compound & symmetry & method & remark & energy of formation [eV/atom] \\
\hline
AsCl5 & P21/c & optB88-vdW & doubtful: it includes the strain energy of another functional's geometry & -0.6 \\
AgCd2AlS4 & I-42m & HSE06 hybrid DFT & - & -0.8 \\
Sr2Cu2Al & R-3m & DFT-LDA & doubtful: it includes the strain energy of another functional's geometry & -0.2 \\
BaLaFe4O7 & I-4 & DFT (PBEsol) & - & -1.8 \\
Mg2CdZnSe4 & Cm & rVV10 & doubtful: it includes the strain energy of another functional's geometry & -0.9 \\
Ba2IrCuIn4 & Amm2 & PET-MAD-S 1.6 (machine-learned potential) & - & -0.5 \\
Ti5Ta & Amm2 & rSCAN & doubtful: it includes the strain energy of another functional's geometry & 0.1 \\
Ba2NiCuAs2 & P-6m2 & HSE06 hybrid DFT & - & -0.9 \\
Co2Pt2PdNi & P4mm & BLYP & doubtful: it includes the strain energy of another functional's geometry & 0.0 \\
V2Cu3 & I4/mmm & DFT (PBEsol) & - & 0.1 \\
Ti2SeS & P-3m1 & HSE06 hybrid DFT & doubtful: it includes the strain energy of another functional's geometry & -1.3 \\
Ti3Se4Te2 & C2/m & rev-vdW-DF2 & - & -1.0 \\
PdNSe2F6 & Cmmm & HSE06+D3(BJ) & doubtful: it includes the strain energy of another functional's geometry & -0.7 \\
Pb2HgSn3S6 & C2/m & PET-MAD-S 1.6 (machine-learned potential) & - & -0.5 \\
Pd3Si4 & R-3m & DFT (PBEsol) & - & -0.4 \\
BaTeP2O8 & C2/m & MACE-MPA-0 (machine-learned potential) & - & -2.3 \\